Calculated properties

At the r²SCAN level, BiLu5Se4 (Immm) shows a density of 9.849 g/cm³, a mean distance to the nearest neighbour of 2.818 Å, a lattice constant a of 4.082 Å, a lattice constant b of 5.753 Å, a lattice constant c of 20.10 Å and a mean distance from the Lu site to its 6 nearest neighbours of 2.870 Å.
At the HSE level, In2CaSb (P4/mmm) (at the lattice parameters of CaIn2Bi) (remark: doubtful) shows a mean Fermi velocity of 7.443 10⁵ m/s.
According to r²SCAN, Ta5HfSi4 (P4/m) has a volume of 15.9 Å³/atom.
At the N12 level, In3LiP2Te2 (P-4m2) shows a formation energy of -0.33 eV/atom.
According to DFT-LDA, Pt3Ti2S3Se7 (P3m1) has a density of states within about 0.4 eV of the Fermi level of 0.293 states/eV per atom.
According to rVV10, C16H12N2O8PtS4 (P-1) (under 2 GPa pressure) has a calculated smallest direct gap of 1.056 eV.
At the MACE-MPA-0 (machine-learned potential) level, Ni2PdSi6 (I4/mmm) shows an elastic constant C44 of 24.84 GPa, a Poisson's ratio (Hill average) of 0.406, a longitudinal speed of sound in a polycrystal of 6.128 km/s, a transverse speed of sound in a polycrystal of 2.444 km/s and an elastic Debye temperature of 338.4 K.
At the r²SCAN level, Zn4Ca2SrBaSi4 (C2/m) shows a mean distance from the Si site to its 3 nearest neighbours of 2.458 Å.